{"compound": "polar Pca2₁ phase of Hf0.5Zr0.5O2 with 9.38 cat.% Sc and 9.38 cat.% V", "system": "stress-free, single Hf13Zr13Sc3V3O64 special quasirandom structure, lowest-barrier path found without constraints for polarization reversal in 32 formula units", "method": "HSE06 on r2SCAN+rVV10 geometries", "remark": "not checked against measurements", "switching barrier Eb [meV per formula unit]": 7.6}
{"compound": "polar orthorhombic (Pca21) Hf0.5Zr0.5O2 with uncompensated vacancies on 1.56% of the O sites", "system": "(001) film at +2% biaxial strain, one quasi-random Hf16Zr16O63 cell, uniform polarization reversal with oxygen crossing the cation planes, through Pbcm", "method": "DFT (r2SCAN)", "remark": "not checked against measurements", "switching barrier Eb [meV per formula unit]": 159.0, "energy of the polarization-reversed state with respect to the starting state, for a fixed dopant arrangement [meV per formula unit]": -0.3, "spontaneous polarization Ps (half the switched charge along c) [μC/cm²]": 71.4}